First-principles data

compound  case  method  remark  transition level above valence band (+1/-1) [eV]
a-InGaZnO (In:Ga:Zn = 3:1:1) with one O atom replaced by N  where the removed O had bonds to Ga (1.86 Å), Zn (2.06 Å) and In (2.34 and 2.48 Å)  r²SCAN  a learned potential made the glass; not checked against measurements, and a related check on crystals missed; one site in one model  1.08